First-principles data

* free-standing (-111) slab of monoclinic (P21/c) Hf$_{0.5}$Zr$_{0.5}$O$_{2}$ with 3 cation layers, Hf and Zr occupying alternate planes, relaxed in-plane cell vectors, as-cleaved areas used, adsorbate-free: r2SCAN+rVV10 (remark: not checked against measurements; the k-mesh can miss a band edge) energy from the valence band maximum to the vacuum level (average of both surfaces) 6.92 eV, depth of the conduction band minimum below the vacuum level, averaged over both faces 2.78 eV, computed band gap (counting any surface states) 4.13 eV
* Σ3 (111)[1-10] symmetric tilt grain boundary in diamond-cubic C: PBEsol (remark: not checked against measurements) W$_{sep}$ (work of separation) 11.20 J/m^2
* CH$_{3}$CH$_{2}$CH$_{3}$* → CH$_{3}$CHCH$_{3}$* + H* on the Si-terminated NiSi$_{2}$(111) surface: RPBE//rev-vdW-DF2 (remark: not checked against measurements) ΔE of reaction with adsorbates at infinite separation -0.04 eV
* rhombohedral LN (LiNbO$_{3}$) in R3c, LiNbO$_{3}$ structure, sheared on the (0001) plane in the [-1100] direction, all other stresses zero: r²SCAN deformation energy (18.9% strain in shear) 76.3 meV/atom, deformation energy (21% strain in shear) 90.0 meV/atom, deformation energy (24.5% strain in shear) 112.6 meV/atom